## (10-11) CaCr6O36Te13 surface [P3]
r2SCAN results
surface energy: 0.42 J/m²

## RuIr2Zn9 [P-3m1], (10-10) surface
r2SCAN results
surface energy: 1.21 J/m²

## (111) AcAlCoLaO6 surface [P4/nmm], no spin
r2SCAN results
surface energy: 1.74 J/m²

## (110) O13Se3Zn4 surface [F-43c]
r2SCAN results
remark: perhaps lowered by a distortion
surface energy: 0.42 J/m²

## (100) AgLaPb2 surface [P4/mmm]
r2SCAN results
surface energy: 0.67 J/m²

## (110) C16PSi15 surface [Pm]
r2SCAN results
surface energy: 2.29 J/m²

## (100) AlAsO20Si2Y8 surface [P1]
r2SCAN results
surface energy: 0.74 J/m²

## (10-2) ordered RuSn0.25Ge0.5Si0.25 surface [P1]
r2SCAN results
surface energy: 1.71 J/m²

## (100) NYZr2 surface [Cmmm]
r2SCAN results
surface energy: 1.45 J/m²

## (11-22) Se2Zr surface [P63/mmc]
r2SCAN results
surface energy: 0.58 J/m²

## (511) Na3NbSe4 surface [Fdd2]
r2SCAN+rVV10 results
remark: perhaps lowered by a distortion
surface energy: 0.36 J/m²

## KAl(CN2)2 [P-4n2], (113) surface
r2SCAN results
remark: perhaps lowered by a distortion
surface energy: 0.54 J/m²

## (10-11) Al3N4Ta surface [P3m1]
r2SCAN results
surface energy: 2.32 J/m²

## (010) Gd2IrTe surface [Cmcm]
r2SCAN+rVV10 results
surface energy: 0.34 J/m²

## (211) Ni7Si surface [Fm-3m]
PBEsol results
surface energy: 2.57 J/m²

## (101) Ag4In2Mg13PbTe20 surface [P1]
r2SCAN+rVV10 results
surface energy: 0.43 J/m²